Calculations on CH2C(CH)OH on Cu(111) with rev-vdW-DF2 yield a d_min(C–Cu), adsorbate C to surface Cu of 1.98 Å, a d_max(C-H) within the adsorbate of 1.11 Å, a maximum C–C bond distance in the adsorbate of 1.45 Å, an adsorbate C–O bond length of 1.37 Å and an adsorbate O–H bond length of 0.98 Å.